At the r2SCAN+rVV10 level, the reaction O-Si(OEt)3* + NH2 → O-Si(OEt)2(OCHMe)* + NH3 (hydrogen abstraction by a radical; following O-H* + Si(OEt)4 → O-Si(OEt)3* + EtOH; the grafted Si is bonded to one O of the surface) on α-cristobalite SiO2(101) with 4.9 single silanols per nm² (1.63 nm² cell) shows a saddle-point distance R(N···H) of the bond formed in the reaction of 1.39 Å, a saddle-point distance R(C···H) of the bond broken in the reaction of 1.24 Å and a lower bound on the imaginary frequency of the transition state of 1006 cm^-1.

According to r2SCAN+rVV10, the reaction NH2* → NH* + H* (ligand's decomposition on a metal; following NH3 → NH2* + H) on Rh(111) clean surface (0.99 nm² cell) (remark: r2SCAN+rVV10's magnetism here may be an artefact) has a transition-state interatomic distance of the N–H bond broken in the reaction of 1.41 Å and a lower bound on the imaginary frequency of the transition state of 1131 cm^-1.